DFT results

NbRe2Se2Te4 (P3m1)
functional: r2SCAN+rVV10
computed band gap: 0.00 eV

Y$_{6}$Rh$_{2}$Al$_{5}$GaGe$_{4}$ (Amm2, orthorhombic)
functional: HSE06
computed band gap: 0.00 eV

Ti$_{3}$NbSiC$_{2}$ (Cmcm, orthorhombic)
functional: vdW-DF3-opt2
computed band gap: 0.00 eV

Ga6AlPSb6 (Imm2), -3% biaxial strain in the (001) plane, other dimensions held
functional: LDA
computed band gap: 0.34 eV

AlN (Fm-3m)
functional: SCAN+rVV10
computed band gap: 5.55 eV
observed: AlN (P63mc): band gap = 6.02 eV

NaLiNb$_{2}$S$_{4}$ (P-3m1, trigonal)
functional: HSE06
computed band gap: 1.11 eV

MgPb$_{2}$Zn$_{3}$Te$_{6}$ (P3m1, trigonal), in the MgHg$_{2}$Zn$_{3}$Te$_{6}$ lattice
functional: HSE06
computed band gap: 0.98 eV

Ni3PdRu4Bi8 (P-3m1)
functional: PBEsol
computed band gap: 0.00 eV

Mg$_{3}$Cd$_{3}$S$_{4}$Se$_{2}$ (P3m1, trigonal)
functional: GLLB-SC
computed band gap: 2.72 eV

InGaS$_{2}$ (P3m1, trigonal), in the InGaSe$_{2}$ lattice
functional: r²SCAN
computed band gap: 0.99 eV

γ-zirconium monohydride, biaxially strained by -0.8% in the (001) plane
functional: LDA
computed band gap: 0.00 eV

Ag2Al3 (I4/mmm)
functional: HSE06
computed band gap: 0.00 eV

Sc$_{6}$MnGeN (F-43m, cubic)
functional: MS-B86bl
computed band gap: 0.00 eV

HfZrAg$_{8}$ (C2/m, monoclinic), +2.4% uniaxial strain parallel to [100]
functional: HSE06
computed band gap: 0.00 eV

WIr$_{5}$ (Amm2, orthorhombic)
functional: LDA
computed band gap: 0.00 eV

Nb$_{2}$MnFeIr$_{2}$Al$_{2}$ (P-4m2, tetragonal), biaxially strained by -0.75% in the (001) plane
functional: HISS
remark: doubtful: the cells may be in different spin or electronic states, so their differences needn't come from the stated change
computed band gap: 0.00 eV